Simulation summary

With transition-state theory on rev-vdW-DF2//r2SCAN+rVV10 (no better than guessing on published processes), we obtain for the initial uptake of (cyclopentadienyl)tris(dimethylamido)hafnium after the inhibitor N,N-dimethylaniline (100 Pa; a layer with a one-molecule gap in each cell wherever it stays) on bare Ru(0001) versus amorphous HfO2 with 6.7 OH per nm² (precursor at 10 Pa) (remark: this method missed its lab check on sticking probabilities; first steps on ideal surfaces, not a film's selectivity; one patch of a glass that a learned potential made; this approach missed its lab check on selectivity; uptake on Ru(0001) may be too high) a log10 of the uptake rate ratio of Ru(0001) to HfO2 at 150 °C of 0.0, a log10 of the uptake rate ratio of Ru(0001) to HfO2 at 250 °C of -0.2 and a log10 of the uptake rate ratio of Ru(0001) to HfO2 at 350 °C of -1.1.